ZrSiSe (space group P4/nmm); PBEsol; mass per unit volume 6.104 g/cc; average nearest-neighbor distance ⟨d$_{NN}$⟩ 2.676 Å; lattice parameter a 3.603 Å; ⟨d$_{NN}$⟩ (Zr site, 9-fold coordination) 2.797 Å; vs experimental value: density 5.98 g/cm³ (tetragonal, X-ray density), a = 3.63 Å (tetragonal)
copper thallium selenide CuTlSe$_{2}$ (space group I$\bar{4}$2d, No. 122); r2SCAN; mass per unit volume 6.875 g/cc; average nearest-neighbor distance ⟨d$_{NN}$⟩ 2.488 Å; lattice parameter a 5.892 Å; unit cell dimension c 11.85 Å; ⟨d$_{NN}$⟩ (Tl site, 4-fold coordination) 2.721 Å; vs experimental value: density 7.08 g/cm³ (chalcopyrite), a = 5.83 Å (chalcopyrite, 300 K)
Al$_{3}$As$_{2}$Sb (space group P3m1, No. 156); PBEsol; mass per unit volume 3.907 g/cc; average nearest-neighbor distance ⟨d$_{NN}$⟩ 2.493 Å; lattice parameter a 4.130 Å; unit cell dimension c 10.14 Å; ⟨d$_{NN}$⟩ (Al site, 4-fold coordination) 2.533 Å
strontium tin nitride SrSn$_{6}$N$_{8}$ (space group Imm2, No. 44); r2SCAN; mass per unit volume 5.419 g/cc; average nearest-neighbor distance ⟨d$_{NN}$⟩ 2.067 Å; lattice parameter a 9.163 Å; b-axis lattice constant 10.80 Å; unit cell dimension c 5.645 Å; mean first-shell distance ⟨R⟩ for the Sn site 2.050 Å